DFT results

Li12As2BiP (space group #44) by PBEsol => computed bandgap energy 0.29 eV
ordered Si1.5Sn0.5C (space group #156), (0001)-plane biaxial strain: -0.75% by r²SCAN+D3(BJ)-ATM+SOC => computed bandgap energy 0.00 eV
Cs2Rb2KCuAs2 (space group #166), at the lattice parameters of Cs2Rb2KCuSb2 by HSE06 => computed bandgap energy 0.64 eV
PdHgF6 (space group #148) by AM05 => computed bandgap energy 1.56 eV
AgGaSeSO8 (space group #12), C2/m atomic arrangement with 100% mixed pairs by HSE06 => computed bandgap energy 3.63 eV
La2Hf2SiO9 (space group #12), at the lattice parameters of La2Ti2SiO9 by HSE06 => computed bandgap energy 5.57 eV
Hf6C (space group #162) by HSE06 => computed bandgap energy 0.00 eV
CSi7 (space group #115), -3% uniaxial deformation along [110] by PBEsol => computed bandgap energy 0.00 eV